| Crystal | Space group | System | Method | Remark | Result |
|---|---|---|---|---|---|
| aluminum nitride (AlN) | P6<sub>3</sub>mc | interstitial Na at the threading mixed (a+c) dislocation, b = (1/3)⟨11-23⟩, u = [0001], gliding on (1-100), lowest-energy core of those found, linear defect density 1/(10.0 Å) | DFT (r2SCAN) | - | distance between Na and its closest neighboring atom at the core, charge +1 2.17 Å; Löwdin charge on Na at the dislocation core in charge state +1 0.81 e; separation between the most favourable binding site and the centre of the dislocation core in charge state +1 3.1 Å; ΔV/V (Voronoi) of its most favorable site in the clean core (q = +1) 7.0 % |
| gallium nitride (GaN) | P6<sub>3</sub>mc | Na interstitial at the c-screw threading dislocation, b = [0001], line direction [0001], lowest-energy core found, one defect every 10.4 Å along the line | DFT (r2SCAN) | - | d<sub>min</sub>(Na–X) in bulk, X = any neighboring atom, charge state +1 2.13 Å; Löwdin partial charge of Na in the bulk for the +1 charge state 0.87 e |
| zinc telluride (ZnTe) | F-43m | interstitial Na at the core of the 30° Shockley partial dislocation with Zn core atoms, Burgers vector 1/6⟨112⟩, line along ⟨110⟩, glide plane (111), core structure: glide set, unreconstructed, one defect per 17.3 Å of line | DFT (r2SCAN) | - | distance between Na and its closest neighboring atom at the core, charge -1 2.98 Å; Löwdin charge on Na at the dislocation core in charge state -1 0.58 e; separation between the most favourable binding site and the centre of the dislocation core in charge state -1 0.5 Å; ΔV/V (Voronoi) of its most favorable site in the clean core (q = -1) 5.4 % |
| Si | Fd-3m | interstitial Na at the Lomer edge dislocation, Burgers vector 1/2⟨110⟩, line along ⟨110⟩, glide plane (001), core structure: 5/7 ring, one defect per 15.4 Å of line | DFT (r2SCAN) | the crystal between the cell's cores is strongly sheared | distance between Na and its closest neighboring atom at the core, charge +1 2.82 Å; Löwdin charge on Na at the dislocation core in charge state +1 0.76 e; separation between the most favourable binding site and the centre of the dislocation core in charge state +1 0.3 Å; ΔV/V (Voronoi) of its most favorable site in the clean core (q = +1) 8.1 % |